Computed values

According to r²SCAN ΔSCF on r²SCAN+rVV10 geometries, a Cl atom (bonded to Si; accepting an H bond from O; one of 2 alike) of intact adsorbed SiCl2 on amorphous SiO2 bearing 4.1 OH groups per square nanometer (adsorbed at an areal density of 0.69/nm²) (remark: its lab check passed, but had no case like this; one small patch, and a learned potential made the glass; the surface is metastable, as it has a lower form; at best metastable, as a reacted form is lower) has a core-level Cl 2p3/2 binding energy (from the vacuum level of the adsorbate-free surface, calibrated to one measured line) of 204.82 eV. According to PBEsol ΔSCF on r²SCAN+rVV10 geometries, a Cl atom (in Cl3Hf; bonded to Hf, and to Mo of the surface) of reacted HfCl4 (split into Cl3Hf (on Mo and O) and Cl (on Mo)) on O-covered Mo(110) (0.50 ML, threefold sites, 2×1) (adsorbed at an areal density of 0.89/nm²) (remark: its lab check passed, but had no case like this; other products may be lower) has a core-level Cl 2p3/2 binding energy (from the Fermi level, calibrated to one measured line) of 199.08 eV.